rhombohedral PdCoO2(0001) on a hexagonal Al5C3N(0001) substrate; r2SCAN+rVV10; shortest distance across the interface 2.30 Å; dipole potential step across the interface 1.14 eV
Ir(001) on top of LaScO3(100); r2SCAN+rVV10 with HSE06 band edges; Schottky barrier height for electrons 2.66 eV